- Ca2Rh (111) (#225), 3.9 Å film: PBEsol work function 2.71 eV
- Fe3O4 (ferrosoferric oxide) (#38): BEEF-vdW D(E) averaged from about 0.4 eV below to about 0.4 eV above EF 0.534 states/eV per atom, max. atomic spin moment ms 3.647 μ_B [experimental value: Fe3O4 (Fd-3m): ordered moment 3.6 μB (single crystal, for Fe, 298 K, B (octahedral) site, possibly 1.2% Ti, room temperature uncertain)]
- Hf4TiV2N7 (#160), Zr dopant on a Hf site (site 4 of 4), 8.33% Zr: PBEsol (remark: doubtful: the cells may be in different spin or electronic states, so their differences needn't come from the stated change) net μ_spin per cell 0.361 μ_B
- ScAu2Zn2Ga (11-20) (#164), 8.9 Å film: r²SCAN+SOC D(E) averaged from about 0.2 eV below to about 0.2 eV above EF 0.362 states/eV per atom
- WV2IrO8 (#44): MACE-MPA-0 (machine-learned potential) (remark: doubtful: it relaxed to a cell whose proportions differ from the given one's by over 8%; without LO-TO splitting) maximum zone-center phonon frequency (no LO-TO splitting) 710 cm^-1
- Cr3Si (Pm-3n), Nb substituting for Si, 1 in 8: SCAN D(E) averaged from about 0.4 eV below to about 0.4 eV above EF 0.707 states/eV per atom
- ThP2S6 (101) (#84), 11.3 Å film: r²SCAN+SOC surface energy 0.31 J/m2
- AgTl2CrCl6 (C2/m): HISS net magnetization 0.30 Bohr magnetons per atom
- wurtz-stannite Ag2CdSiS4, Pb dopant on an Ag site, 1 in 8: PET-OMat-S (machine-learned potential) energy of substitution 0.38 eV
- Cs2KHSe2O8 (#12): MACE-MPA-0 (machine-learned potential) shear modulus (VRH average) 7.92 GPa, Young's modulus E in the Hill approximation 20.56 GPa, maximum zone-centre vibrational frequency of the computational cell 1547 cm^-1, VRH Poisson's ratio 0.298, isotropic aggregate VP 2.765 km/s, polycrystalline shear wave velocity 1.484 km/s
- HfSnSe2Te2 (100) (#12), 12.5 Å film: LDA D(E) averaged from about 0.2 eV below to about 0.2 eV above EF 0.408 states/eV per atom
- Ag2SnSe3 (#43), neutral Se-site vacancy (site 1 of 3), 24-atom cell: HSE06 calculated gap between the highest occupied and lowest unoccupied levels 0.103 eV
- fluorite-type platinum dialuminide, Cr dopant on an Al site, 1 in 16: r²SCAN+rVV10 D(E) averaged from about 0.4 eV below to about 0.4 eV above EF 0.376 states/eV per atom, spin polarisation near the Fermi level 0.67 %, net μ_spin per cell 3.601 μ_B, max. atomic spin moment ms 3.443 μ_B
- Mg2Cd3Zn3O8 (#6), neutral Mg self-interstitial, 32-atom cell, from the pure elements: PBEsol E_form -0.45 eV
- TaTi2O6 (11-20) (#162), 9.9 Å film: HSE12s max. atomic spin moment ms 0.726 μ_B
- CdZn7S6Se2 (#1), Te dopant on a Se site (next to 4 Zn), 1 in 4: MS0 (remark: doubtful: it includes the strain energy of another functional's geometry) energy of substitution 0.84 eV